Simulation summary

[rev-vdW-DF2] the reaction RuCp2* → Ru(Cp)* + (Cp)* on Ru(10-15) (remark: DFT didn't follow the whole path): length of the breaking Ru-C bond in the transition state = 2.78 angstrom, TS imaginary mode frequency with a frozen slab (absolute value) = 57 cm^-1, net Bader charge on the adsorbate in the activated complex = -0.82 e, zero-point energy contribution to the forward activation barrier = -0.01 eV
[rev-vdW-DF2] the reaction Ru(C2H4)Cl(CO)3* → RuCl(CO)3* + C2H4* on Al-terminated RuAl(100) (remark: further bonds break past the saddle): length of the breaking Ru-C bond in the transition state = 3.22 angstrom, TS imaginary mode frequency with a frozen slab (absolute value) = 99 cm^-1, net Bader charge on the adsorbate in the activated complex = -3.15 e, zero-point energy contribution to the forward activation barrier = -0.11 eV